Simulation summary

HSE06@PBE predicts that the ordered Sn₀.₅Ge₀.₅O₂(010) surface [#65] (thickness t = 13.1 Å) has an E_vac − E_CBM of 6.3 eV.
PBE predicts that the (11-20) surface of BaMg2P2 [P-3m1] (8.8 Å film) has an E_vac − E_CBM of 2.5 eV.
revPBE predicts that the (100) surface of Mg2CdO3 [C2/m] (6.6 Å film) has an E_vac − E_CBM of 2.6 eV.
HSE06@PBE gives the PtPdSe₂S₂(001) surface [#14] (thickness t = 11.2 Å) an E_vac − E_CBM of 4.9 eV.
HSE06@PBE predicts that the (11-20) surface of CsLuS2 [R-3m] (7.9 Å film) has an E_vac − E_CBM of 1.5 eV.
HSE06@PBE predicts that the aragonite-type lead carbonate(001) surface (thickness t = 17.1 Å) has an E_vac − E_CBM of 2.3 eV.
TPSS predicts that a (001) film of ZrTiO4 (about 8 Å thick ({001} on the underlying tetragonal axes), with S for the outermost O) has an E_vac − E_CBM of 5.4 eV.
PBE+D3 predicts that the Al₃P₂As(010) surface [#44] (thickness t = 5.9 Å) has an E_vac − E_CBM of 5.2 eV.